Calculated properties

[DFT (PBE)] Mn2LaGe2 (I4/mmm): density = 6.87 g/cm³, energy above competing phases = -23 meV/atom, cohesive energy = 4.36 eV/atom, states at Fermi level = 0.59 per eV per atom
[r²SCAN+rVV10] In2Ra3O5Cl2 (I4/mmm): density = 7.48 g/cm³, energy above competing phases = -12 meV/atom, cohesive energy = 4.78 eV/atom
[r²SCAN+rVV10] OsTiAs (P4/nmm): density = 11.11 g/cm³, energy above competing phases = 244 meV/atom, cohesive energy = 6.00 eV/atom, states at Fermi level = 0.61 per eV per atom
[r²SCAN+rVV10] AuCs4SbCl10 (I4/mmm): density = 3.59 g/cm³, energy above competing phases = 39 meV/atom, cohesive energy = 3.05 eV/atom
[r²SCAN+rVV10] Li3TeO4H (P-3m1): density = 2.77 g/cm³, energy above competing phases = 27 meV/atom, cohesive energy = 4.08 eV/atom
[DFT (r2SCAN)] PtLiK (P63/mmc): density = 5.41 g/cm³, energy above competing phases = 303 meV/atom, cohesive energy = 2.83 eV/atom
[DFT (PBE)] Ca3Sc7Ge4Si4 (P1): density = 3.68 g/cm³, energy above competing phases = 32 meV/atom, cohesive energy = 4.52 eV/atom, states at Fermi level = 0.70 per eV per atom
[DFT (r2SCAN)] Al2Rh (I4/mmm): density = 6.22 g/cm³, cohesive energy = 5.04 eV/atom, states at Fermi level = 0.263 per eV per atom